{"compound": "Hf1 Nb1 Se8 Zr2", "space_group": "C2/m", "method": "MS-B86bl", "remark": "doubtful: it includes the strain energy of another functional's geometry", "formation energy [eV per atom]": -1.15}
{"compound": "Al1 Ga2 In1 Sb4", "space_group": "P3m1", "method": "PBEsol", "elastic constant C44 [GPa]": 21.03, "Poisson's ratio (Hill average)": 0.276, "Vickers hardness (empirical estimate) [GPa]": 3.845, "longitudinal speed of sound in a polycrystal [km/s]": 3.945, "transverse speed of sound in a polycrystal [km/s]": 2.195, "elastic Debye temperature [K]": 233.8}